Simulation summary

| Formula | Space group | System | Method | Remark | Result |
|---|---|---|---|---|---|
| OH-terminated Si(111) (one OH per surface Si atom) | - | band of the symmetric C-H stretch of CH3 bonded to Si (3 modes per cell) at the reacting site after the step O-H* + SiMe3(NMe2) → O-SiMe3* + HNMe2, 1.2 nm² cell | rev-vdW-DF2 | an idealized termination; the product may have lower forms | mean bond distance of the stretching bonds 1.103 Å |
| reaction in which two HF molecules split the Si–C bond of Si(OSiH₃)₂(OH)–CH₃ (a cluster model of a low-dielectric-constant organosilicate) in water | - | 3 further explicit waters, etchant at 1 mol/L, its parts already together, associative path | r²SCAN-D4/SMD//B3LYP-D4 | this method missed its lab check | ΔG of the reactant complex vs. separated reactants (25 °C) 24.3 kJ/mol; G(TS1) − G(separated reactants) for Si–F bond formation with H transfer at 25 °C 67.5 kJ/mol; free energy of the adduct intermediate relative to the isolated reactants at 25 °C 54.5 kJ/mol; Gibbs energy at 25 °C of the second activated complex (Si–C bond scission and 2 hydrogen transfers) taking the separated reactants as zero 155.1 kJ/mol; G(product complex) − G(separated reactants) at 25 °C -81.6 kJ/mol |
| amorphous In-Zn oxide (In:Zn = 1:2) | - | O atom (bonded to 1 In and 3 Zn; 3.37 Å from the defect) at an O vacancy holding two H (charge +2; as one H on metal and a hydroxyl; the missing O was bonded to 2 In and 2 Zn; nearest metals In at 2.1 Å, Zn at 2.1 Å, Zn at 2.4 Å, In at 2.8 Å and Zn at 3.0 Å) | HSE06 on r²SCAN geometries | such values missed their lab check; a learned potential made the glass | C_Q(¹⁷O) 3.55 MHz |
| perovskite CaTiO₃ with 2 Er substituting for Ti and 1 O vacancy per 8 formula units | - | lowest arrangement found, stress-free, space group P1 | r²SCAN+rVV10 | not checked against measurements | avg. bond distance for Ca 2.441 Å; min. Ca bond length 2.237 Å; ECoN(Ca) 6.7; maximum atomic displacement of Ca relative to its ideal position 0.45 Å; avg. bond distance for Ti 1.913 Å; min. Ti bond length 1.829 Å |
| aqueous conversion of [Ge(H2PO4)(OH)(H2O)] (trigonal pyramidal, singlet, ligand bound by 1 phosphoryl O, protonated at phosphoryl O ×2) to [Ge(HPO4)(H2O)] (trigonal pyramidal, singlet, ligand bound by 2 phosphoryl O, protonated at phosphoryl O) | - | balanced by liquid water; ligand, in any protonation state: phosphate | PBE0-D3(BJ)/SMD//B3LYP-D4 with no outer waters | not checked against measurements | standard-state Gibbs free energy change (25 °C) 26.9 kJ/mol |
| monoclinic hafnium oxide | No. 14 | H–Nb defect pair (Hᵢ–Nb_Hf), net spin 1 μB at charge +1 and 0 μB at charge 0, in a metastable form at charge +1 | r²SCAN | a lower electronic state was found; the host also self-traps holes; such energies were too low in their lab check | vertical photoluminescence energy for hole capture at charge 0 0.18 eV |
| gas-phase formation of VOCl₂I and SiH₂ClI from VOCl₃ and SiH₂I₂ via ligand exchange | - | - | transition-state theory with Eckart tunneling on ωB97M-V//ωB97X-D3(BJ) | not checked against measurements | decadic logarithm of the reaction rate constant in cm³ per molecule per second at 100 °C in the high-pressure limit -29.5; decadic logarithm of the reaction rate constant in cm³ per molecule per second at 200 °C in the high-pressure limit -26.5; decadic logarithm of the reaction rate constant in cm³ per molecule per second at 300 °C in the high-pressure limit -24.6; decadic logarithm of the reaction rate constant in cm³ per molecule per second at 400 °C in the high-pressure limit -23.2 |
| Si2Cl6 adsorbed on Co/Si-terminated CoSi(100) precovered with 2.6 Me-amd per nm² | - | 1.56 nm² cell, Me-amd: N,N'-dimethylacetamidinate | optB88-vdW//rev-vdW-DF2 | the same calculation in rev-vdW-DF2 missed its lab check on clean surfaces; an adsorbed state may be short-lived; the clean surface's cell may differ in width | change in E_ads with respect to the pristine surface (positive = less strongly bound) 0.28 eV |
| titanium atom replacing selenium in a free-standing InSe monolayer | - | - | dielectric-dependent range-separated hybrid r²SCAN | - | favoured charge state q for EF in the middle of the gap 0.00 e; most positive stable charge state 1 e; lowest thermodynamically stable charge state -1 e |
| Al7BN8 | Cm | Y on Al's site, an ordered alloy, on the 4b site with 4 N neighbours at a mean 1.90 Å, in the growth that favours it most, with chemical potentials relative to the elements of -1.6 eV for Y and -0.94 eV for Al | r²SCAN with HSE06 band edges | the host itself is unstable; the chemical potentials are unsure; not converged with the cell's size; not checked against measurements | formation energy in the 0 charge state with the Fermi level at the valence band maximum 1.90 eV; E_form (EF at midgap) 1.90 eV |
| CH₃CHOH adsorbed on a Ru(0001) slab already carrying 3.1 Me-amd per nm² | - | 1.59 nm² cell, Me-amd: N,N'-dimethylacetamidinate | RPBE//rev-vdW-DF2 | the same calculation in rev-vdW-DF2 missed its lab check on clean surfaces; the clean surface's cell may differ in width | change in E_ads with respect to the pristine surface (positive = less strongly bound) 1.73 eV |
| bare (110) surface of rutile TiO₂ | - | surface Ti atom (bonded to 5 O, and to N of the adsorbate; 1.2 Å below the adsorbate-free surface's top heavy atom; one of 2 alike) beside reacted Hf(NMe2)4 (split into C6H18HfN3 (on O and Ti) and C2H6N (on Ti)), coverage 0.87 per nm² | r²SCAN on r²SCAN+rVV10 geometries | other products may be lower | ground-state q_Bader(Ti) 2.30 e; difference between the highest and lowest initial-state Ti 2p3/2 shifts of like atoms 0.06 eV |
| cubic indium phosphide | No. 216 | Re-for-In substitution, net spin 1 μB at charge +1 and 0 μB at charge 0 | r²SCAN | such values missed their lab check | FWHM at 0 K of the luminescence from electron capture by a centre of charge +1 0.11 eV; FWHM at 0 K of the luminescence from hole capture by a centre of charge 0 0.11 eV |
| perovskite SrZrO3 with 1 Y for Zr and 1 F for O in 8 formula units | - | lowest arrangement found, stress-free, space group P1, pseudocubic axes a ≤ b ≤ c | r²SCAN+rVV10 | not checked against measurements; includes local shifts around the defects | mean polar off-centring of zirconium along the a axis 0.017 Å; average polar shift of Zr in the b direction 0.002 Å; avg. Zr polar shift ∥ c 0.007 Å |
| gas-phase dissociative ionization e⁻ + Te(NEt2)(OH) → Te(NEt2) + OH⁺ + 2 e⁻ | - | - | r²SCAN-D4//ωB97X-D3(BJ) | not checked against measurements | thermochemical reaction threshold ΔE(0 K) 15.58 eV |
| bulk SrF2 | Fm-3m | etch reaction SrF2(s) + 2 iPrOH(g) → Sr(OiPr)2(g) + 2 HF(g) | RPBE//r²SCAN+rVV10 | only r2SCAN+rVV10 has a lab check's verdict | overall reaction energy per removed atom 4.76 eV |
| H interstitial in amorphous In-Si-O (In:Si = 14:1) | - | charge -1, with H bonded to In at 1.74 Å, In at 2.45 Å, and 2.35 Å from the nearest O | r²SCAN | a learned potential made the glass; this method's wavenumbers just missed their lab check | highest harmonic wavenumber of H 1739 cm^-1; Bader charge of H -0.39 e |
| extra Sb atom in methyl-doped organosilicate glass (SiCOH) at one CH3 to three Si | - | charge +2, Fermi level at mid-gap, mean over cells' lowest sites | r²SCAN | not checked against measurements; the glass is a bond-switching model | solution energy referenced to bulk Sb 5.44 eV; E_sol (ref. free Sb atom) 2.90 eV |
| previously adsorbate-free (110) face of rutile-structure GeO₂ in which 2 fluorine atoms take the place of each of 2.8 oxygen atoms per nm² | - | 1.07 nm² cell | rev-vdW-DF2//r²SCAN+rVV10 | sensitive to the slab's thickness | ΔE_vac vs. the unmodified surface (referenced to the potential deep in the slab) 0.71 eV |
| amorphous multicomponent oxide with In, Ga and Zn cations in a mole ratio of 1:4:1 | - | O atom (bonded to 1 In, 2 Ga and 1 Zn; 2.77 Å from the defect) at interstitial H (charge -1; as H on metal; nearest metals Ga at 1.6 Å, Ga at 1.8 Å, Zn at 2.8 Å, Ga at 3.1 Å and In at 3.2 Å) | r²SCAN | not checked against measurements; a learned potential made the glass; usually not the lowest form at this charge; without the cell's charged background, about 0.2 eV higher per unit of positive charge; with the core hole its sign may differ | O 1s BE shift (initial state only) vs. mean O BE of the defect-free film 0.23 eV; initial-state oxygen 1s core-electron binding energy minus that of the same atom without the defect 0.26 eV |
| silicon dangling bond back-bonded to three silicon atoms near the interface of HfO₂ with Si(001) | - | 0.6 Å into the Si from interface 1, the upper (001) face of Si against HfO2, total charge 0, reaction: Si• + HF → Si-F + H | r²SCAN+rVV10 | one path at one site in one model; an end point may not be fully relaxed; not checked against measurements | asymptotic reaction energy (separated reactants to separated products) 0.46 eV |
| α-cristobalite SiO₂(101) slab bearing 4.9 single silanols (≡Si-OH) per square nanometer of surface | - | band of the antisymmetric Si-O stretch of O bonded to two Si and Y (one mode per cell) at the reacting site after the step Y-O-H* + HfCl4 → Y-O-HfCl3* + HCl (earlier: YCp3 binds at O-H and loses Cp as CpH, then H2O replaces the grafted group's Cp with OH, releasing CpH (twice)), 1.6 nm² cell | rev-vdW-DF2 | one OH had gained or lost an atom beforehand, which the equation doesn't show; the product may have lower forms | mean bond distance of the stretching bonds 1.656 Å |
| platinum cobalt oxide | No. 166 | delafossite structure, in shear on (0001) along [01-10], other stresses relaxed | GGA-PBEsol | - | true shear stress τ at γ = 38.5% 26.8 GPa |
| amorphous Si₃N₄ with surface NH₂ (4.3 nm⁻²) and NH (4.3 nm⁻²) | - | band of the rock of NH2 bonded to Si (mixed with the motion of the slab's own bonds; Si-N stretch of NH2 bonded to Si; the lower in wavenumber of 2 such; 4 modes per cell) at the reacting site before the step N-H* + HfCl4 → N-HfCl3* + HCl, 1.2 nm² cell | GGA-PBEsol | not checked against measurements; one small patch, and a learned potential made the glass; rough, from few k-points | IIR per cell (in-plane, x + y) 1300 km/mol |
| the reaction CHCHCHC* → CCHCHC* + H* on Mo/Si-terminated tetragonal MoSi2(110) | - | - | r²SCAN+rVV10//rev-vdW-DF2 | the same calculation in rev-vdW-DF2 missed its lab check | activation energy from the adsorbed reactant 0.81 eV |
| amorphous In-Ga-Zn oxide (In:Ga:Zn = 2:3:1) | - | Ga atom (bonded to 4 O at 1.80 to 1.86 Å) (the higher in coupling of 2 such), defect-free, quenched sample 7 | r²SCAN | such values missed their lab check; a learned potential made the glass | gallium-71 quadrupolar coupling C_Q 18.8 MHz; EFG tensor asymmetry 0.79 |
| CH₂OH on acac-precovered Mo(110) (2.3 acac/nm²) | - | 1.75 nm² cell, acac: acetylacetonate | rev-vdW-DF2 | the layer has a lower arrangement that the search missed | net adsorbate charge (Bader partitioning of the electron density) -0.55 e; ΔWF on adsorption -0.17 eV; highest harmonic vibrational frequency of the adsorbate 3445 cm^-1 |
| [Ag(C₂H₃O₂)(H₂O)₂] = [Ag(C₂H₃O₂)(OH)]⁻ + H₂O + H⁺ in water | - | ligand, in any protonation state: acetate | ωB97M-V/SMD//B3LYP-D4 with 12 explicit outer waters | this method missed its lab check; the method's mean absolute error on like measurements is 1.6 log units | dissociation constant (pKa, 25 °C) 12.4; standard reaction free energy ΔG° at 25 °C 70.7 kJ/mol |
| first intermediate in the aqueous cleavage of the Si-P bond of SiH2(OH)-PH2 (a cluster model of phosphorus-doped silicon) by water (helped by NH3) | - | 3 further explicit waters, etchant at 1 mol/L, associative path; at this point: adduct | ωB97M-V/SMD//B3LYP-D4 | - | Wiberg bond index of the Si–P bond to the leaving group 0.70; IAO charge on the central Si atom 1.12 e; partial charge on the leaving phosphorus from intrinsic atomic orbital analysis -0.38 e |
| scandium trialuminide | No. 221 | Mo randomly substituted for Sc, 12.0 per 100 lattice sites, or 48% of the Sc sites | GGA-PBEsol | - | atomic RMSD from ideal lattice sites 0.13 Å; maximum principal strain of any cell against the equal-volume ideal crystal, uncertainty up to 2 percentage points 0.8 % |
| reaction Mo2N(s) + NH3(g) → 2 MoN(s) + 3/2 H2(g) | - | - | r²SCAN+rVV10//rev-vdW-DF2 | not checked against measurements | reaction energy without zero-point or thermal corrections -0.24 eV; ΔG_rxn (200 °C, each gas at 1 bar) -0.60 eV; ΔG_rxn (300 °C, each gas at 1 bar) -0.61 eV; ΔG_rxn (400 °C, each gas at 1 bar) -0.63 eV |
| AlN(0001) with 75% F coverage relative to the top-layer Al sites | - | surface Al atom (bonded to 3 N, and to C of the adsorbate; 1.7 Å below the adsorbate-free surface's top heavy atom) beside intact adsorbed AlMe2Cl, coverage 1.00 per nm² | r²SCAN ΔSCF on r²SCAN+rVV10 geometries | its lab check passed, but had no case like this; the slab has an unscreened polarization field; the slab's own field lowers the top's lines by roughly 0.55 eV against the substrate's; its calibration, in a metal, may not carry over; at best metastable, as a reacted form is lower; a bond of the surface opens | Al 2p3/2 core-level binding energy (CLBE, from the surface's pre-adsorption vacuum level, aligned to one measured peak) 80.07 eV |